{"compound": "CoIrSe3", "space_group": "P21/c", "system": "(012) surface, no spin", "method": "r2SCAN+rVV10", "surface energy per unit area [J/m2]": 1.16}
{"compound": "LaGdCuTiO6", "space_group": "P21", "method": "r2SCAN+U", "remark": "the magnetic order is undecided", "FM stabilisation energy against the most favourable competing order [meV per magnetic atom]": -59}
{"compound": "zirconium molybdenum nitride ZrMo2N4", "space_group": "#9", "system": "(100)-oriented surface", "method": "r2SCAN", "remark": "may be polar", "surface energy per unit area [J/m2]": 2.57}
{"compound": "MgZn2S3", "space_group": "Imm2", "method": "r2SCAN+rVV10", "formation energy from the elements [eV atom⁻¹]": -1.18}
{"compound": "Mo3Tc2Si3", "space_group": "Fmmm", "method": "r2SCAN", "V/N [Å^3/atom]": 13.8}
{"compound": "ordered Mg0.75Cd0.25S", "space_group": "#215", "method": "r2SCAN", "max. principal κ_L (300 K, BTE, r2SCAN) [W m-1 K-1]": 12.69}
{"compound": "double perovskite Ba2NiMoO6", "space_group": "Fm-3m", "method": "r2SCAN+U", "bulk modulus B [GPa]": 144}
{"compound": "As2 La1 P1 Si1 (10-1)", "space_group": "#4", "method": "r2SCAN", "surface energy per unit area [J/m2]": 0.72}
{"compound": "barium ruthenium boride BaRu4B4", "space_group": "#86", "method": "r2SCAN", "volumetric mass density [g cm⁻³]": 8.25, "energy above the lowest-energy combination of other phases [meV atom⁻¹]": 74, "atomisation energy per atom [eV atom⁻¹]": 6.06, "total DOS at the Fermi energy [per eV per atom]": 0.73}
{"compound": "Li2Hf6CON6", "space_group": "Fm-3m", "method": "r2SCAN", "shear modulus G [GPa]": 181, "Young's modulus [GPa]": 436}
{"compound": "As4 Be1 Mg1 Si2", "space_group": "#82", "system": "bands: hse06, direction: fastest, kelvin: 300, field: 100, length: 50", "method": "ensemble Monte Carlo (on r2SCAN's valleys corrected by HSE06)", "peak drift velocity v_p of electrons [10⁷ cm/s]": 1.10, "field required for 90% of maximum electron velocity [kV/cm]": 19, "drop in electron drift velocity from its peak to its value at twice the peak field [%]": 10, "electron drift velocity at 100 kV/cm [10⁷ cm/s]": 0.90, "average electron energy at 100 kV/cm [eV]": 0.252, "average electron transit velocity for the first 50 nm traveled in a 100 kV/cm field [10⁷ cm/s]": 1.36}
{"compound": "cesium chloride Cs2Cl", "space_group": "#123", "method": "vdW-DF3-opt2", "formation energy from the elements [eV atom⁻¹]": -1.41}
{"compound": "F4 H2 K1 Mg2 Na1 (100)", "space_group": "#65", "method": "r2SCAN+rVV10", "surface energy per unit area [J/m2]": 0.85}
{"compound": "O5 Si1 V2", "space_group": "#2", "method": "r2SCAN+U", "maximum atomic magnetic moment μ_max [μB]": 1.53, "saturation magnetisation μ_0M_s [T]": 0.00, "FM stabilisation energy against the most favourable competing order [meV per magnetic atom]": -32}
{"compound": "O8 Sn2 Te1 Zn1", "space_group": "#12", "method": "r2SCAN", "net magnetization [μB per atom]": 0.00}
{"compound": "rhodium tantalum oxide RhTa13O34", "space_group": "#2", "method": "G0W0 with the Bethe-Salpeter equation (from r2SCAN)", "energy of the lowest-lying direct excitonic state at the G₀W₀+BSE level [eV]": 1.87, "S_1 exciton binding energy on the G₀W₀ band structure [eV]": 1.38}
{"compound": "Al1 B2 Be1 F1 O6 Sr1", "space_group": "#146", "method": "r2SCAN", "formation energy from the elements [eV atom⁻¹]": -3.06}
{"compound": "MnAlSi", "space_group": "I4mm", "method": "r2SCAN", "formation energy from the elements [eV atom⁻¹]": -0.29}
{"compound": "Ga2 Ge1 Te1", "space_group": "#122", "method": "HSE06+D3", "net magnetization [μB per atom]": 0.00}
{"compound": "Al2 P1 Si4 Y3 Zn2", "space_group": "#160", "method": "r2SCAN, with independent particles", "365 nm k value of the film": 2.69, "365 nm refractive index (RI) of the film": 3.23}
{"compound": "Zn2GaAl", "space_group": "P4/mmm", "method": "r2SCAN", "shear modulus G [GPa]": 20, "Young's modulus [GPa]": 57}
{"compound": "I1 S1 W1", "space_group": "#216", "method": "r2SCAN", "shear modulus G [GPa]": 37, "Young's modulus [GPa]": 91}
{"compound": "Al3 Au1 Cs4 Fe3 H18", "space_group": "#2", "method": "HSE06", "computed minimum direct band gap [eV]": 3.22, "computed band-gap energy (incl. SOC) [eV]": 3.12}
{"compound": "O10 Sb1 V3", "space_group": "#1", "method": "HSE06", "computed band gap E_g [eV]": 3.26}